Calculated properties

Calculations on Sr₂MgCu in P4mm with DFT (PBEsol) yield a D(E) averaged from about 0.2 eV below to about 0.2 eV above E_F of 0.542 states/eV per atom, an average Fermi velocity of 4.714 10⁵ m/s, a G_H of 14.20 GPa, a Hill-averaged Young's modulus of 35.64 GPa, an elastic constant C11 of 46.21 GPa and an elastic constant C12 of 10.06 GPa.
Calculations on N in P6₃/mmc (ε = +4.5% along [112̄0], all other strain components zero) with r2SCAN+D3(BJ) yield an E_strain of -1.318 meV/atom and a uniaxial stress (+ tensile, − compressive) of 0.227 GPa.
Calculations on Y₃LuB₄ in Cm with PET-OMAD-S (machine-learned potential) yield a polycrystalline shear wave velocity of 2.981 km s⁻¹ and a Debye temperature from elastic wave velocities of 380.0 K.
Calculations on Ga₃BP₃Bi in Amm2 with HSE12s+SOC yield a calculated band gap of 0.7 eV.
Calculations on BeAlB in F-43m with AM05 yield an average volume per atom of 10 A^3/atom.
Calculations on ordered MgS₀.₅Te₀.₅ in I4̄2d with r2SCAN meta-GGA yield a volumetric mass density of 3.135 g/cm3, an average nearest-neighbor distance of 2.549 Å, a cell parameter a of 6.066 Å, a cell length c of 11.99 Å and a shortest Mg nearest-neighbor distance of 2.473 Å.
With Stillinger-Weber (force field), we obtain for ordered Cd₀.₇₅Zn₀.₂₅S₀.₅Te₀.₅ in P3m1 (remark: without LO-TO splitting) a highest Γ-point phonon frequency of 409 1/cm.
Calculations on Na₂LiAg₃C₆ in R32 (uniaxially strained by +1.5% along [112̄0]) with r2SCAN meta-GGA yield an E_strain of 0.174 meV/atom and a uniaxial stress (+ tensile, − compressive) of 0.195 GPa.